Computed values

formula	symmetry	functional	energy relative to the fcc structure [meV/atom]
hcp Pt	P6₃/mmc, No. 194	SevenNet-l3i5 (machine-learned potential)	32.00